Compound  Case  Functional  Remark  Core-level Zr 3d5/2 binding-energy shift (relative to the substrate's own line) [eV]
clean monoclinic ZrO$_2$(-111) surface  surface Zr atom (bonded to 5 O, and to C of the adsorbate; 1.0 Å below the adsorbate-free surface's top heavy atom) beside reacted CF2 (split into CF (on O and Zr) and F (on Zr)), coverage 0.75 per nm²  HSE06 ΔSCF on r2SCAN+rVV10 geometries  its lab check passed, but had no case like this; other products may be lower; less sure for a transition metal in a compound  -0.03